Simulation summary

Formula  Space group  System  Theory  Remark  Result
gamma-GaSe  R3m  electrons  PBEsol on HSE06 bands  The mobility isn't shown to be converged with the carriers' mesh of wavevectors; Its two meshes differ by a factor of 1.5 or more, so the mobility and what follows from it may be far off  a-axis drift mobility (300 K) 490 cm²/Vs; carrier drift mobility in the c direction at 300 K 570 cm²/Vs
trigonal GaSiPS  P3m1, trigonal  at 600 kelvin  r2SCAN+rVV10  -  phonon frequency below which 50% of the heat is carried 78 cm-1; phonon frequency below which 90% of the heat is carried 170 cm-1
SmNiGa2  Cmmm  -  r²SCAN  -  mean Sm on-site force constant 89 N/m; mean Ni on-site force constant 131 N/m; mean Ga on-site force constant 115 N/m
BiIn2SbTe4  P2/m  at 300 K  r2SCAN+rVV10  -  frequency below which phonons contribute 50% of κ<sub>L</sub> in 100 nm grains 38 cm-1; frequency below which phonons contribute 90% of κ<sub>L</sub> in 100 nm grains 80 cm-1
tetragonal Mg<sub>6</sub>CdZnO<sub>8</sub>  P4/mmm, tetragonal  at 300 kelvin  r²SCAN  -  phonon frequency below which 50% of the heat is carried 69 cm-1; phonon frequency below which 90% of the heat is carried 289 cm-1
Ba2ZrSnO6  Fm-3m  -  r²SCAN  -  per-axis rms displacement of Ba atoms from equilibrium at 298 K 0.078 Å; per-axis rms displacement of Zr atoms from equilibrium at 298 K 0.054 Å; per-axis rms displacement of Sn atoms from equilibrium at 298 K 0.050 Å; per-axis rms displacement of O atoms from equilibrium at 298 K 0.088 Å
rhombohedral Rb<sub>3</sub>K<sub>5</sub>H<sub>8</sub>  R-3m, rhombohedral  at 300 kelvin  r²SCAN  -  lattice thermal conductivity along the a axis within a single 100 nm grain 1.6 W/mK; lattice thermal conductivity along the b axis within a single 100 nm grain 1.6 W/mK; c-axis lattice thermal conductivity of a single 100 nm grain 1.5 W/mK
orthorhombic Ca<sub>3</sub>In<sub>2</sub>As<sub>4</sub>  Pnnm, orthorhombic  n-type carriers  HSE06 + SOC  -  S (600 K, doping 1e+18 cm⁻³) -336 μV K⁻¹; S (600 K, doping 1e+19 cm⁻³) -180 μV K⁻¹; S (600 K, doping 1e+20 cm⁻³) -133 μV K⁻¹
beta-cadmium hydroxide  -  -  r2SCAN+rVV10  -  O–H nearest-neighbor distance 0.97 Å; Cd–O nearest-neighbor distance 2.30 Å
chalcopyrite GaAlAs<sub>2</sub>  -  -  HSE06 + SOC  -  intrinsic a-axis conductivity per unit relaxation time (σ<sub>a</sub>/τ) at T = 900 K 4.2e-05 ×10¹⁸ per Ω m s; c-axis electrical conductivity per relaxation time σ/τ of the undoped material at 900 K 4.2e-05 ×10¹⁸ per Ω m s
tetragonal ZrSiSe (zirconium silicon selenide)  P4/nmm, tetragonal  -  HSE06 + SOC  -  number density of carriers of each sign without doping at 300 K 9.8e+19 cm⁻³; number density of carriers of each sign without doping at 600 K 1.7e+20 cm⁻³; number density of carriers of each sign without doping at 900 K 2.8e+20 cm⁻³
gamma-selenium dioxide  -  -  r²SCAN  -  Kurtz–Perry effective second-harmonic generation coefficient d<sub>KP</sub> 5.57 pm/V; maximum SHG coefficient d for parallel pump and harmonic polarizations 8.70 pm/V; Miller's delta 0.211 pm/V
trigonal RbCr(SO<sub>4</sub>)<sub>2</sub>  P-3, trigonal  -  r2SCAN+U  without LO-TO splitting  maximum zone-center phonon frequency (no LO-TO splitting) 1277 cm-1
monoclinic In<sub>2</sub>Te<sub>5</sub> (diindium pentatelluride)  C2/m, monoclinic  -  r2SCAN + SOC  The undoped crystal's own electrons and holes change the coefficient by 10 μV/K or more up to 10¹⁹ per cm³ at 900 K, and the second set's often at heavier doping and lower temperature too. Those values hang on the gap, and on giving electrons and holes the same relaxation time. r2SCAN usually makes a gap too narrow. HSE06 gives these bands a gap of 1.07 eV  σ/τ at zero doping and T = 600 K 0.0023 ×10¹⁸ per Ω m s; σ/τ at zero doping and T = 900 K 0.064 ×10¹⁸ per Ω m s
orthorhombic SrBiO<sub>2</sub>I  Cmcm, orthorhombic  n-type carriers  r2SCAN + SOC  -  S (300 K, doping 1e+18 cm⁻³) -587 μV K⁻¹; S (300 K, doping 1e+19 cm⁻³) -389 μV K⁻¹; S (300 K, doping 1e+20 cm⁻³) -192 μV K⁻¹; S (300 K, doping 1e+21 cm⁻³) -37 μV K⁻¹
cinnabar-type HgSe  P3221  at 300 K  r2SCAN+rVV10  -  frequency below which phonons contribute 50% of κ<sub>L</sub> in 100 nm grains 25 cm-1; frequency below which phonons contribute 90% of κ<sub>L</sub> in 100 nm grains 92 cm-1